Simulation summary

Compound & Symmetry & Theory & Result \\
\hline
Pb4Gd3BiO14 & R-3m, #166 & r²SCAN & average spin moment per Gd atom including induced moments 7 μB \\
HoCoGe2 & Cmcm, #63 & r²SCAN & average QTAIM atomic volume of Ho 16.3 Å^3; average QTAIM atomic volume of Co 14.0 Å^3; average QTAIM atomic volume of Ge 19.4 Å^3 \\
κ-Zr9Mo4O3 & - & r²SCAN & L* 80; CIELAB red-green coordinate a* 0.00; CIE b* 1; chroma in the CIE L*a*b* colour space 1 \\
C2H8BiGeNS4 & P2_1, #4 & r2SCAN shifted to the HSE06 gap with spin–orbit coupling & refractive index approximately perpendicular to (001) at a wavelength of 589 nm 2.50; refractive index n_b at 589 nm 2.65; refractive index for 589 nm light polarised at an angle of 7° to the a-axis 2.68 \\